r2SCAN+rVV10 run on K₂SrTeI₂ in Ibam, No. 72 finished: average volume per atom = 40.7 Å³/atom
r2SCAN meta-GGA run on NbZn₂Al in P4/mmm, No. 123 finished: average volume per atom = 15.0 Å³/atom